| Formula | Space group | Method | Magnetic moment [μB/atom] |
|---|---|---|---|
| Sc₄As₃S | No. 65 | DFT-r2SCAN | 0.0 |
| mercury iron sulfide (Hg₃FeS₄) | No. 25 | DFT-r2SCAN | 0.0 |
| niobium iodide (Nb₃I₈) | No. 156 | r2SCAN+D4 | 0.0 |
| potassium nickel telluride (K₂NiTe₂) | No. 71 | r2SCAN+rVV10 | 0.0 |